AuCuO [Cmme], at 6 GPa by PBE+D4 => calculated band gap 0.0 eV
WNbMo2 [C2/m] by LDA => density of states within about 0.2 eV of the Fermi level 0.459 states/eV per atom, mean Fermi velocity 7.461 10⁵ m/s
CaTlBi [F-43m] by PET-MAD-S 1.6 (machine-learned potential) => lowest optical phonon at the zone centre (negative if imaginary) 60.63 cm⁻¹
cubic Rh [Fm-3m, no. 225] by AM05 => bulk modulus 299 GPa [measured: bulk modulus = 266.5 GPa (300 K)]
β-SrBr2 by r²SCAN => formation energy -2.5 eV per atom [measured: SrBr2 (P4/n): formation enthalpy = -715.9 kJ/mol (298 K)]
monoclinic OsFe3B4 [Pm, no. 6], under biaxial strain of +2% in the (001) plane, other dimensions fixed by PBE (remark: doubtful) => energy relative to the unstrained cell 12.86 meV/atom
tetragonal Ni4MnGe3 [I4/mmm, no. 139], fixed Ni4MnCu3 cell by WC => density of states within about 0.2 eV of the Fermi level 0.858 states/eV per atom, spin polarisation near the Fermi level -26.23 %, largest spin moment on one atom 2.546 μB
cubic perovskite RbMnF3 [Pm-3m], +3% uniaxial strain along [110] by r²SCAN => net magnetic moment 0.0 μB per atom